formula  symmetry  system  theory  remark  result  observed
thortveitite-type In2Ge2O7  C2/m  (110) surface  r2SCAN+rVV10  -  ionization potential (semilocal DFT) 8.00 eV; depth of the conduction band minimum below the vacuum level in semilocal DFT 5.23 eV  -
Ca1 O9 V4  P4/n  (001) surface plane  r²SCAN  -  valence band maximum below the vacuum level 3.69 eV  -
P3 Rb1 Sn1 Th1  Cmcm  -  HSE06  -  calculated band gap 1.08 eV  -
Cu31 Ge4 Ni1  Pm  -  r²SCAN  -  V/N 11.8 Å³ per atom  -
B4 Ir1 Nb5  Pmmn  -  r²SCAN  -  elastic shear modulus 144 GPa; E 367 GPa  -
Ag1 Bi1 In14 La16 O48  P-1  -  r2SCANh  -  magnetic moment per atom 0.00 Bohr magnetons per atom  -
Al2SF4  P42/n  -  r²SCAN  -  magnetic moment per atom 0.00 Bohr magnetons per atom  -
Pd1 Rb2 Te2  Immm  -  a fit to the RPA's screening (on r2SCAN's bands)  -  screening parameter 1.13 Å⁻¹  -
Be1 Cd2 Te3  P2_1/c  -  derived from a search for surface states (r2SCAN+rVV10)  may differ on a face or cut of like energy  fraction of the bulk semilocal band gap retained at the surface 100 %  -
Ge7 Ir8 Si1 Sr3  P4mm  -  r²SCAN  -  elastic shear modulus 54 GPa; E 137 GPa  -
Ge2 Sb1 Te4  R-3m  -  r2SCAN+rVV10  -  V/N 29.4 Å³ per atom  -
tetragonal thallium indium selenide  -  -  r2SCAN+rVV10  -  calculated band gap 0.93 eV  band gap 1.21 eV (single crystal, indirect)